DFT results

We ran DFT-HSE06 on interstitial H in amorphous Al2SiO5 (mean over sites, Fermi level at the valence band's top, against H2 molecules) (remark: this method failed its lab check; a learned potential made the glass; HSE06 spreads holes too much in silica) and found that its formation energy E^f[X^q] at q = +1 is -3.10 eV, its formation energy E^f[X^q] at q = 0 is 1.99 eV and its formation energy E^f[X^q] at q = -1 is 4.64 eV.

When the Nb_Al defect in a-AlN (atomic ratio Al:N = 50:50) (mean over sites, Fermi level at the valence band's top, against bcc Nb and fcc Al) is calculated with DFT-r2SCAN (remark: the same calculation in HSE06 failed its lab check in oxides; a learned potential made the glass), the formation energy E^f[X^q] at q = +2 is -0.27 eV, the formation energy E^f[X^q] at q = +1 is 0.81 eV, the formation energy E^f[X^q] at q = 0 is 2.76 eV and the formation energy E^f[X^q] at q = -1 is 5.48 eV.

We ran DFT-HSE06 on the N_O defect in a-HfSiNO (atomic ratio Hf:Si:N:O = 18.2:18.2:18.2:45.5) (mean over sites, Fermi level at the valence band's top, against N2 molecules and O2 molecules) (remark: this method failed its lab check in oxides; a learned potential made the glass) and found that its formation energy E^f[X^q] at q = +1 is 3.47 eV, its formation energy E^f[X^q] at q = 0 is 4.80 eV and its formation energy E^f[X^q] at q = -1 is 5.90 eV.

When the Ge_Ga defect in a-InGaZnO (atomic ratio In:Ga:Zn:O = 14.3:14.3:14.3:57.1) (mean over sites, Fermi level at the valence band's top, against Ge and α-Ga) is calculated with DFT-r2SCAN (remark: the same calculation in HSE06 failed its lab check; a learned potential made the glass), the formation energy E^f[X^q] at q = +1 is -0.93 eV.